DFT results

## YCo2NiB (P4/mmm)
GGA-PBEsol results
calculated bandgap: 0.00 eV

## Hf3Zr (P-6m2)
HSE results
C13: 61.81 GPa
C33: 196.5 GPa
C44: 68.11 GPa
Poisson's ratio from the Hill-averaged bulk and shear moduli: 0.245
longitudinal sound velocity vl (polycrystalline): 4.142 km s⁻¹
polycrystalline transverse sound velocity: 2.409 km s⁻¹